Simulation summary

formula & space group & functional & volume [Å³ per atom] \\
\hline
Tl$_{5}$Se$_{2}$Br & #140 & DFT (r2SCAN) & 31.3 \\